Calculated properties

r2SCAN shifted to the HSE06 gap + spin-orbit coupling run on rhombohedral Rb₂PbBe₂F₈ (space group R3̄m, No. 166) finished: E_onset (direct absorption, α = 1/μm) = 6.52 eV, calculated optical absorption onset relative to Eg = 0.07 eV, E_onset (direct absorption, α = 10/μm) = 6.52 eV, absorption coefficient at 589 nm from direct transitions = 0.00 per μm, ideal solar cell efficiency for a 0.5 μm thick absorber with direct absorption only = 0.0 %
r2SCAN+U run on triclinic ScCrV₂O₆ (space group P1, No. 1) finished: largest local spin moment inside an integration sphere = 2.41 Bohr magnetons